Computed values

When 4H-SiC(11-20) dosed from the pristine state to 3.7 adsorbed HBr per nm² (lateral cell area of 1.07 nm²) is calculated with r²SCAN+rVV10, the mean Bader charge before the modification (surface Si bonded to 1 Br of the added atoms) is 2.76 e, the mean Bader charge after the modification (surface Si bonded to 1 Br of the added atoms) is 2.88 e, the mean length of the intact back bonds to C before the modification (surface Si bonded to 1 Br of the added atoms) is 1.796 Å and the mean length of the intact back bonds to C after the modification (surface Si bonded to 1 Br of the added atoms) is 1.850 Å. We ran HSE06 on r²SCAN geometries on an O atom (bonded to 2 Ga and 1 Zn; 2.97 Å from the defect) at interstitial H (charge -1; as H on metal; nearest metals Zn at 1.8 Å, In at 2.0 Å, Zn at 2.0 Å, Ga at 3.1 Å and Zn at 3.6 Å) in a-InGaZnO (In:Ga:Zn = 1:3:2) (remark: such values missed their lab check; a learned potential made the glass; usually not the lowest form at this charge; includes a lasting rearrangement of the glass) and found that its quadrupole coupling C_Q of ¹⁷O is 5.86 MHz. We ran optB88-vdW//rev-vdW-DF2 on Br/D0_23-ZrAl3(110) (Al-terminated), with Br as atoms (simulation cell of 1.47 nm² in the surface plane) (remark: not checked against measurements) and found that its mean formation energy per adsorbate (0.7 per nm², against Br2(g)) is -2.40 eV, its mean formation energy per adsorbate (2.7 per nm², against Br2(g)) is -2.31 eV, its mean formation energy per adsorbate (4.1 per nm², against Br2(g)) is -2.21 eV, its mean formation energy per adsorbate (5.4 per nm², against Br2(g)) is -2.12 eV, its mean formation energy per adsorbate (6.8 per nm², against Br2(g)) is -2.04 eV and its mean formation energy per adsorbate (8.2 per nm², against Br2(g)) is -1.92 eV. We ran ωB97M-V//ωB97X-D3(BJ) on gaseous ZrCl3(hmds) (name: (bis(trimethylsilyl)amido)trichlorozirconium) and found that its N 2p share of the orbital emptied by vertical ionization is 54 %, its C 2p share of the orbital emptied by vertical ionization is 26 %, its Cl 3p share of the orbital emptied by vertical ionization is 6 %, its Zr 4d share of the orbital emptied by vertical ionization is 6 % and its root-mean-square radius of the orbital emptied by vertical ionization is 2.2 Å. We ran r²SCAN-D4/SMD//B3LYP-D4 with no outer waters on the aqueous conversion of [ZnBr2(H2O)2] (tetrahedral, singlet) to [ZnBr2(H2O)4] (octahedral, singlet) (balanced with H2O(l)) (remark: not checked against measurements) and found that its standard Gibbs energy change at 25 °C is 25.8 kJ/mol. When lithium and hafnium co-doped GaN, hexagonal BN-like polymorph with planarity enforced, 2.08% and 4.17% of cation sites respectively (fully relaxed, single Ga45Hf2LiN48 SQS) is calculated with r²SCAN+rVV10, the mean Bader charge of Ga is 1.70 e, the mean Bader charge of Hf is 2.38 e, the mean Bader charge of Li is 0.88 e and the mean Bader charge of N is -1.71 e. We ran PBEsol on HSE06 geometries on Al on Si's site next to interstitial Na in alpha-quartz SiO2 (P3221) (charge +1, spin 1/2, about C1 symmetry, nucleus: Si with 4 O at 1.59 to 1.68 Å, 1.68 Å from the atom with the most spin) (remark: HSE06, which gave the structure, may spread the hole too far; the isotropic part lacks core polarization) and found that its isotropic ²⁹Si hyperfine coupling a is 19.2 MHz and its axial ²⁹Si hyperfine coupling b (A∥ = a + 2b) is -0.47 MHz. When Pt on Ge's site in diamond-cubic Ge (Fd-3m) (in its lowest form at each charge) is calculated with DFT (r2SCAN), the lowest principal value of the elastic dipole (positive if it expands the crystal) (charge +1, Fermi level at the valence band top) is -2.8 eV, the middle principal value of the elastic dipole (positive if it expands the crystal) (charge +1, Fermi level at the valence band top) is -2.1 eV and the highest principal value of the elastic dipole (positive if it expands the crystal) (charge +1, Fermi level at the valence band top) is 4.6 eV. When Mo(PF3)6* → Mo(PF3)5* + PF3* on NH-precovered Mo(110) (6.8 NH/nm²) (simulation cell of 1.75 nm² in the surface plane) is calculated with optB88-vdW//rev-vdW-DF2 (remark: the same calculation in rev-vdW-DF2 missed its lab check on clean surfaces' barriers; only an estimate, as no saddle converged), the activation barrier from the adsorbed reactant is 0.95 eV and the energy of the transition state relative to the gas-phase reactant is 0.20 eV. We ran DFT (r2SCAN) on InSb (#216) (fully relaxed (111)[1-10] shear deformation) and found that its shear modulus (at small strain) is 17.8 GPa. When BeTe (#216) (under [100] uniaxial tensile stress) is calculated with DFT (r2SCAN) (remark: this method missed its lab check; in r2SCAN an instability sets in before the peak), the ideal tensile strength (first peak of the true stress) is 25.5 GPa and the ratio of the ideal strength to the Young's modulus is 0.319. When Si on Al's site near the interface of amorphous Al2O3 on amorphous SiO2 (0.1 Å into the amorphous Al2O3 from interface 2, at a site bonded to 4 O) is calculated with HISS (remark: one site in one model; shallow levels aren't counted; includes a wider rearrangement of the stack), the stable charge with the Fermi level at the VBM of amorphous Al2O3 is 1 e and the stable charge with the Fermi level at the CBM of amorphous Al2O3 is -1 e.